{"compound": "Nb3Ir/c-BN(001) interface", "method": "r2SCAN meta-GGA", "interface energy [J/m²]": 3.26}
{"compound": "WSi2/CdSe(0001) interface", "method": "r2SCAN meta-GGA", "interface energy [J/m²]": 1.90}
{"compound": "PtSn4 on Si(110)", "method": "r2SCAN meta-GGA", "interface energy [J/m²]": 0.60}
{"compound": "Ni2In3/InAlP2(001) interface", "method": "r2SCAN meta-GGA", "interface energy [J/m²]": 0.84}
{"compound": "IrGa on GaSb(110)", "method": "r2SCAN meta-GGA", "interface energy [J/m²]": 0.57}
{"compound": "Ag/AlGaAs2(001) interface", "method": "r2SCAN meta-GGA", "interface energy [J/m²]": 0.98}
{"compound": "Nb3Au2/O-terminated diamond(100) interface", "method": "r2SCAN meta-GGA", "interface energy [J/m²]": -4.07}
{"compound": "MgEr/InAlP2(001) interface", "method": "r2SCAN meta-GGA", "interface energy [J/m²]": -1.98}
{"compound": "AuAl2/GaSb(100) interface", "method": "r2SCAN meta-GGA", "interface energy [J/m²]": 0.60}
{"compound": "V3Pd/AlGaN2(0001) interface", "method": "r2SCAN meta-GGA", "interface energy [J/m²]": 0.64}
{"compound": "TaAl3/AlGaN2(000-1) interface", "method": "r2SCAN meta-GGA", "interface energy [J/m²]": 0.61}
{"compound": "LaSn3/GaN(000-1) interface", "method": "r2SCAN meta-GGA", "interface energy [J/m²]": 1.04}
{"compound": "PdGa/GaN(10-10) interface", "method": "r2SCAN meta-GGA", "interface energy [J/m²]": 1.64}
{"compound": "VSi2/Si(111) interface, with Mo segregation", "method": "r2SCAN meta-GGA", "interface energy [J/m²]": 1.46}
{"compound": "PtBi on ZnO(10-10)", "method": "r2SCAN meta-GGA", "interface energy [J/m²]": 1.23}
{"compound": "TiC/O-terminated diamond(100) interface", "method": "r2SCAN meta-GGA", "interface energy [J/m²]": -4.54}
{"compound": "VSb2 on GaSb(001)", "method": "r2SCAN meta-GGA", "interface energy [J/m²]": 0.53}
{"compound": "HfPd3/AlGaN2(0001) interface", "method": "r2SCAN meta-GGA", "interface energy [J/m²]": 1.61}
{"compound": "Ir2Si/Ge(100) interface", "method": "r2SCAN meta-GGA", "interface energy [J/m²]": 0.58}
{"compound": "Er3Si5/4H-SiC(000-1) interface", "method": "r2SCAN meta-GGA", "interface energy [J/m²]": 1.20}
{"compound": "LaH2/Si(100) interface", "method": "r2SCAN meta-GGA", "interface energy [J/m²]": -0.02}
{"compound": "C49-TiSi2/Si(110) interface, with S segregation", "method": "r2SCAN meta-GGA", "interface energy [J/m²]": 1.00}
{"compound": "NbSi2/4H-SiC(000-1) interface", "method": "r2SCAN meta-GGA", "interface energy [J/m²]": 2.55}
{"compound": "Au3In/4H-SiC(0001) interface", "method": "r2SCAN meta-GGA", "interface energy [J/m²]": 1.41}
{"compound": "Y5Sn3/Si(110) interface", "method": "r2SCAN meta-GGA", "interface energy [J/m²]": 0.25}
{"compound": "HfNi2Si2 on c-BN(110)", "method": "r2SCAN meta-GGA", "interface energy [J/m²]": 3.17}
{"compound": "Ti3AlC2/α-Ga2O3(0001) interface", "method": "r2SCAN meta-GGA", "interface energy [J/m²]": -4.46}
{"compound": "La3In/Cd2SeTe(001) interface", "method": "r2SCAN meta-GGA", "interface energy [J/m²]": -2.62}
{"compound": "HfC/GaN(000-1) interface", "method": "r2SCAN meta-GGA", "interface energy [J/m²]": 0.08}
{"compound": "ScPd2Ga on N-terminated diamond(110)", "method": "r2SCAN meta-GGA", "interface energy [J/m²]": 5.64}
{"compound": "TaIr3/GaN(000-1) interface", "method": "r2SCAN meta-GGA", "interface energy [J/m²]": 1.82}
{"compound": "ScZn12/6H-SiC(0001) interface", "method": "r2SCAN meta-GGA", "interface energy [J/m²]": 1.66}